Calculations on rhombohedral Hf₂Al₄C₅ (No. 166) with DFT-r2SCAN yield a volume of 11.8 Å³ per atom.
With DFT-r2SCAN, we obtain for orthorhombic Hf₂ZrIrN (No. 63) a volume of 16.5 Å³ per atom.
Calculations on Sc2Co3Ge5 (Cmc21) with DFT-PBEsol yield a volume of 14.5 Å³ per atom.
Calculations on cubic ErHf₃N₄ (No. 221) with DFT-r2SCAN yield a volume of 12.1 Å³ per atom.
Calculations on monoclinic Ag₈Zn₁₆B₈O₃₁Te (No. 8) with r²SCANh yield a volume of 10.7 Å³ per atom.
Calculations on hexagonal Y₃Sc₂Sb₃ (No. 193) (spin-paired calculation) with r²SCAN+rVV10 yield a volume of 25.3 Å³ per atom.
Calculations on trigonal Na₃InCl₆ (No. 163) with r²SCAN+rVV10 yield a volume of 24.9 Å³ per atom.
Calculations on trigonal Sr₄Ta₂O₉ (No. 165) with DFT-r2SCAN yield a volume of 15.3 Å³ per atom.